Compound & Symmetry & Functional & Result \\
\hline
barium lanthanum antimonide (BaLa$_5$Sb$_6$) & No. 12 & r²SCAN+rVV10 & DOS-weighted average of E − E$_F$ over occupied Sb 5s states -7.95 eV; 5p-projected electron count per Sb site in the occupied bands 4.0; DOS-weighted average of E − E$_F$ over occupied Sb 5p states -1.13 eV \\
thallium indium protactinium telluride (Tl$_2$InPaTe$_4$) & No. 10 & r²SCAN+rVV10 & DOS-weighted average of E − E$_F$ over occupied Te 5p states -2.69 eV \\
Ca-In-Ga-Bi compound CaInGaBi & No. 47 & r²SCAN+rVV10 & DOS-weighted average of E − E$_F$ over occupied Ga 4p states -2.87 eV; 6s-projected electron count per Bi site in the occupied bands 1.8; DOS-weighted average of E − E$_F$ over occupied Bi 6s states -11.00 eV; 6p-projected electron count per Bi site in the occupied bands 3.6; DOS-weighted average of E − E$_F$ over occupied Bi 6p states -2.76 eV \\
Cu$_3$GeTe$_4$ & No. 31 & r²SCAN+rVV10 & DOS-weighted average of E − E$_F$ over occupied Te 5s states -11.54 eV; 5p-projected electron count per Te site in the occupied bands 4.5; DOS-weighted average of E − E$_F$ over occupied Te 5p states -3.12 eV \\
Sc3AsP2 & P-3m1 & DFT-r2SCAN & DOS-weighted average of E − E$_F$ over occupied P 3p states -2.66 eV \\
Zr$_2$CBi & No. 194 & DFT-r2SCAN & DOS-weighted average of E − E$_F$ over occupied Bi 6p states -3.41 eV \\
mercury gallium bromide (HgGaBr) & No. 156 & r²SCAN+rVV10 & DOS-weighted average of E − E$_F$ over occupied Br 4p states -4.26 eV \\
Sn4Te2SeS & P2/m & r²SCAN+rVV10 & DOS-weighted average of E − E$_F$ over occupied Te 5p states -3.41 eV; 4p-projected electron count per Se site in the occupied bands 4.5; DOS-weighted average of E − E$_F$ over occupied Se 4p states -3.87 eV; 3p-projected electron count per S site in the occupied bands 4.6; DOS-weighted average of E − E$_F$ over occupied S 3p states -3.87 eV \\
sodium cerium chromium sulfide (Na$_3$Ce$_2$CrS$_6$) & No. 12 & DFT-r2SCAN & DOS-weighted average of E − E$_F$ over occupied S 3p states -3.45 eV \\
Cm$_4$SiS$_3$ & No. 139 & DFT-r2SCAN & DOS-weighted average of E − E$_F$ over occupied S 3p states -4.87 eV \\
Y2GeTe & R-3m & r²SCAN+rVV10 & DOS-weighted average of E − E$_F$ over occupied Te 5s states -11.76 eV; 5p-projected electron count per Te site in the occupied bands 4.6; DOS-weighted average of E − E$_F$ over occupied Te 5p states -3.40 eV \\
La5Te5S2 & C2/m & r²SCAN+rVV10 & DOS-weighted average of E − E$_F$ over occupied Te 5p states -3.38 eV; 3p-projected electron count per S site in the occupied bands 4.6; DOS-weighted average of E − E$_F$ over occupied S 3p states -4.08 eV \\
ordered Hf$_{1.5}$Ti$_{0.5}$CSe & No. 156 & DFT-r2SCAN & DOS-weighted average of E − E$_F$ over occupied Se 4p states -4.93 eV \\
Y6SnS4 & Cmcm & DFT-r2SCAN & DOS-weighted average of E − E$_F$ over occupied S 3p states -5.45 eV \\
monoclinic Y4GaPS2 & No. 10 & DFT-r2SCAN & DOS-weighted average of E − E$_F$ over occupied P 3p states -2.96 eV; 3p-projected electron count per S site in the occupied bands 4.7; DOS-weighted average of E − E$_F$ over occupied S 3p states -4.76 eV \\
Ba$_2$TiSeS$_3$ & No. 71 & r²SCAN+rVV10 & DOS-weighted average of E − E$_F$ over occupied S 3p states -2.07 eV \\
La2CrC2 & C2/m & DFT-r2SCAN & DOS-weighted average of E − E$_F$ over occupied C 2p states -2.49 eV \\
La4ScTe5 & R-3m & r²SCAN+rVV10 & DOS-weighted average of E − E$_F$ over occupied Te 5s states -12.34 eV; 5p-projected electron count per Te site in the occupied bands 4.4; DOS-weighted average of E − E$_F$ over occupied Te 5p states -4.09 eV \\
YScCr$_2$Si$_2$C & No. 8 & DFT-r2SCAN & DOS-weighted average of E − E$_F$ over occupied Si 3p states -3.19 eV; 2p-projected electron count per C site in the occupied bands 3.3; DOS-weighted average of E − E$_F$ over occupied C 2p states -3.43 eV \\
lanthanum tin telluride (La$_6$SnTe$_5$) & No. 12 & r²SCAN+rVV10 & DOS-weighted average of E − E$_F$ over occupied Sn 5p states -1.60 eV; 5s-projected electron count per Te site in the occupied bands 1.6; DOS-weighted average of E − E$_F$ over occupied Te 5s states -12.17 eV; 5p-projected electron count per Te site in the occupied bands 4.4; DOS-weighted average of E − E$_F$ over occupied Te 5p states -3.92 eV \\
potassium rhodium protactinium sulfide (KRhPaS$_3$) & No. 63 & DFT-r2SCAN & DOS-weighted average of E − E$_F$ over occupied Pa 5f states -1.72 eV; 3p-projected electron count per S site in the occupied bands 4.5; DOS-weighted average of E − E$_F$ over occupied S 3p states -3.66 eV \\
barium lead arsenide (BaPb$_2$As$_2$) & No. 166 & r²SCAN+rVV10 & DOS-weighted average of E − E$_F$ over occupied As 4s states -10.51 eV; 4p-projected electron count per As site in the occupied bands 4.1; DOS-weighted average of E − E$_F$ over occupied As 4p states -2.38 eV \\
Ag4SbS5 & I4/m & DFT-r2SCAN & DOS-weighted average of E − E$_F$ over occupied S 3p states -3.36 eV \\
indium titanium sulfide (InTiS$_2$) & No. 166 & DFT-r2SCAN & DOS-weighted average of E − E$_F$ over occupied S 3p states -3.94 eV \\